Compound & Space group & Case & Theory & Remark & Result \\
\hline
Al1 Ga1 N2 (010) & No. 33 & - & r²SCAN+rVV10 & - & surface energy 2.45 J/m² \\
ZnCN2 & I-42d & (110) surface & r2SCAN & - & surface energy 0.58 J/m² \\
Lu3 O24 Si1 V8 & No. 1 & - & HSE06 & - & volume 11.4 Å³ per atom \\
ZnSnP2 & R3m & (01-18) surface & r²SCAN+rVV10 & may be polar & surface energy 0.88 J/m² \\